{"formula": "Rb4Hg2O", "sg": "C2/m", "case": "(010)-oriented surface, 8.5 Å thick", "xc": "HSE06", "remark": "doubtful: the cells may differ in a second way, such as a distortion that only some of them made, so their differences needn't come from the stated change", "calculated minimum direct energy gap [eV]": 0.247}
{"formula": "Cs2IrPdO6", "sg": "P-3m1", "case": "neutral vacant Cs site, supercell of 30 atoms", "xc": "PBEsol", "remark": "not the ground state", "total spin moment per cell [μB]": 8, "largest single-site spin moment (m_max) [μB]": 1.037}
{"formula": "Au2In2SnBi", "sg": "Cm", "xc": "PET-MAD-S 1.6 (machine-learned potential)", "cell volume per atom [Å3/atom]": 25.2}
{"formula": "IrGaGe2", "sg": "Cmcm", "case": "(110)-oriented surface, 10.7 Å thick", "xc": "vdW-DF3-opt2", "workfunction [eV]": 4.65}
{"formula": "InAl4P3Sb2", "sg": "Cm", "case": "As substituting for P (site 3 of 3), 1 in 9", "xc": "PBEsol", "calculated largest gap near EF [eV]": 0.922, "calculated energy separation between the highest filled and lowest empty states [eV]": 0.922}
{"formula": "CaAuCuGe2", "sg": "I-4m2", "case": "(100)-oriented surface, 10.6 Å thick", "xc": "PET-OMAD-S (machine-learned potential)", "specific surface energy [J m-2]": 0.91}
{"formula": "Sc2Pd8Te", "sg": "P4/mmm", "case": "neutral Pd-on-Sc antisite, supercell of 33 atoms", "xc": "SG4", "DOS near EF (about ±0.4 eV) [states/eV per atom]": 0.500}
{"formula": "ordered Rb0.5Na0.5PbAs", "sg": "P3m1", "case": "(11-20)-oriented surface, 6.4 Å thick", "xc": "HISS", "calculated minimum direct energy gap [eV]": 0.757}